Simulation summary

Crystal & Case & Method & Remark & Cell parameter a [Å] & c-axis length [Å] \\
\hline
layered hexagonal (held flat) ZnO with Sr on 16.7% of the cation sites & stress-free, one quasi-random Zn40Sr8O48 cell & r²SCAN & not checked against measurements & 3.527 & 4.694 \\